Computed values

Formula & Case & Theory & Remark & Result \\
\hline
(3-aminopropyl)triethoxysilane adsorbed on amorphous SiO2 with 4.1 F per nm² & coverage 0.69 per nm², intact & RPBE-D3//r2SCAN+rVV10 & not checked against measurements; one small patch, and a learned potential made the glass; the surface is metastable, as it has a lower form & adsorption energy (negative if bound) -1.03 eV \\
AlH(N(CH3)2)2 adsorbed on Al/Rh-terminated RhAl(110) & - & RPBE//rev-vdW-DF2 & the same calculation in rev-vdW-DF2 missed its lab check & adsorption energy (negative if bound) -1.87 eV; formation energy (against Al(s), CH4(g), NH3(g) and H2(g)) 2.69 eV \\
H2S adsorbate on the clean (111) surface of nickel & coverage 1.20 per nm², intact & RPBE & the same calculation in r2SCAN+rVV10 missed its lab check; at best metastable, as a reacted form is lower in r2SCAN+rVV10 & adsorption energy (negative if bound) -0.19 eV \\
H2O adsorbed on Si(110), with one H on each top Si atom & coverage 0.80 per nm², intact & RPA@PBEsol//r2SCAN+rVV10 & not checked against measurements & adsorption energy (negative if bound) -0.07 eV \\
CO/Mo(321) adsorption system & - & r2SCAN+rVV10//rev-vdW-DF2 & the same calculation in rev-vdW-DF2 missed its lab check & adsorption energy (negative if bound) -2.42 eV; formation energy (against CH4(g), H2O(g) and H2(g)) 0.65 eV \\
Co(CO)3(NO) adsorbed on the amorphous HfO2 surface carrying 6.7 OH per square nanometre & coverage 0.84 per nm², intact & r2SCAN+rVV10 & not checked against measurements; one small patch, and a learned potential made the glass & adsorption energy (negative if bound) -0.69 eV \\
CH3C(CH2)NH2 on Ni-terminated δ-Ni2Si(100), axes b < a < c & - & r2SCAN+rVV10//rev-vdW-DF2 & the same calculation in rev-vdW-DF2 missed its lab check & adsorption energy (negative if bound) -2.13 eV; formation energy (against CH4(g), NH3(g) and H2(g)) 1.51 eV \\
Al(Me-amd)(CH3)2 adsorbed on Ru(10-15) & Me-amd: N,N'-dimethylacetamidinate & RPBE//rev-vdW-DF2 & the same calculation in rev-vdW-DF2 missed its lab check; some starts fell apart, so it may be short-lived & adsorption energy (negative if bound) -0.61 eV; formation energy (against Al(s), CH4(g), NH3(g) and H2(g)) 5.03 eV \\
SiH4 on free-standing monolayer MoS2 with 1/16 of the top-layer S atoms removed & coverage 0.72 per nm², intact & rev-vdW-DF2//r2SCAN+rVV10 & not checked against measurements & adsorption energy (negative if bound) -0.19 eV \\
PF3 on hydroxylated α-Al2O3(0001) with 15.3 bridging OH per nm² & coverage 0.73 per nm², intact & RPBE-D3//r2SCAN+rVV10 & not checked against measurements & adsorption energy (negative if bound) -0.42 eV \\
(CH3)3CNH2 adsorbed on Mo/N-terminated β-Mo2N(001) & - & RPBE//rev-vdW-DF2 & the same calculation in rev-vdW-DF2 missed its lab check & adsorption energy (negative if bound) -0.46 eV; formation energy (against CH4(g), NH3(g) and H2(g)) 2.86 eV \\
AlH3(N(CH3)3) adsorbed on Al/Sc-terminated Al3Sc(111) precovered with 10.3 Sc per nm² & 1.16 nm² cell & r2SCAN+rVV10//rev-vdW-DF2 & the same calculation in rev-vdW-DF2 missed its lab check on clean surfaces; may include the slab's own magnetism; it may split as it lands & adsorption energy (negative if bound) -2.92 eV \\
RhCl(CO)2(ads) on O-precovered Rh(111) with an O areal density of 6.0 × 10^14 cm⁻² & 1.01 nm² cell & RPBE//rev-vdW-DF2 & the same calculation in rev-vdW-DF2 missed its lab check on clean surfaces & adsorption energy (negative if bound) -1.03 eV; change in adsorption energy from the clean surface (positive if weaker) 0.89 eV \\
HCHO adsorbate on a clean TiN(100) substrate & coverage 0.86 per nm², intact & rev-vdW-DF2 & the same calculation in r2SCAN+rVV10 missed its lab check & adsorption energy (negative if bound) -1.28 eV \\
aniline adsorbed on fluorinated wurtzite ZnO(10-10), with 11.9 F per nm² & coverage 0.75 per nm², intact & HSE06-D3//r2SCAN+rVV10 & not checked against measurements; the surface is metastable, as it has a lower form; a bond of the surface opens & adsorption energy (negative if bound) -1.32 eV \\
W(CO)6 adsorbed on chlorinated rutile TiO2(110), with 2.6 terminal Cl and 2.6 bridging Cl per nm² & coverage 0.87 per nm², intact & r2SCAN+rVV10 & not checked against measurements; depends on the slab's thickness & adsorption energy (negative if bound) -0.91 eV \\
cyclo-CH2CH2CH2CHCH adsorbed on Co(0001) & - & RPBE//rev-vdW-DF2 & the same calculation in rev-vdW-DF2 missed its lab check & adsorption energy (negative if bound) 0.20 eV; formation energy (against CH4(g) and H2(g)) 5.58 eV \\
N2O/W(110) adsorption system & - & r2SCAN+rVV10//rev-vdW-DF2 & the same calculation in rev-vdW-DF2 missed its lab check; some starts fell apart, so it may be short-lived & adsorption energy (negative if bound) -0.77 eV; formation energy (against NH3(g), H2O(g) and H2(g)) 4.11 eV \\
IrH(PF3)4 adsorbed on the Ir(111) surface precovered with 5.6 × 10^14 CO/cm² & 1.61 nm² cell & optB88-vdW//rev-vdW-DF2 & the same calculation in rev-vdW-DF2 missed its lab check on clean surfaces; an adsorbed state may be short-lived & adsorption energy (negative if bound) -0.86 eV; change in adsorption energy from the clean surface (positive if weaker) 0.03 eV \\
NH3 adsorbed on a β-Si3N4(10-10) surface terminated with 4.5 NH2 nm⁻² and 4.5 NH nm⁻² & coverage 0.76 per nm², intact & RPA@PBEsol//r2SCAN+rVV10 & not checked against measurements & adsorption energy (negative if bound) -0.28 eV \\
HI adsorbate on Mo5Si3(110), Si-terminated & - & r2SCAN+rVV10//rev-vdW-DF2 & the same calculation in rev-vdW-DF2 missed its lab check; some starts fell apart, so it may be short-lived & adsorption energy (negative if bound) -0.57 eV \\
Al(OMe)3 adsorbed on bare Cu(111) & coverage 1.14 per nm², intact & vdW-DF2 & the same calculation in r2SCAN+rVV10 missed its lab check; counts from the monomer, though the vapour can be largely dimers & adsorption energy (negative if bound) -0.86 eV \\
SiH3(NMe2) adsorbed on bare RuAl(110) & coverage 1.00 per nm², intact & r2SCAN+rVV10 & this method missed its lab check; at best metastable, as a reacted form is lower in r2SCAN+rVV10 & adsorption energy (negative if bound) -1.15 eV \\
SiH4 on Cl-covered, Si-terminated TiSi2(111) (C54 phase, Cl coverage 7.3 nm⁻²) & 1.36 nm² cell & rev-vdW-DF2 & this method missed its lab check on clean surfaces; the surface itself rearranges; the layer rearranges into a lower form than its reference; may include a further rebuilding of the surface & adsorption energy (negative if bound) -0.28 eV \\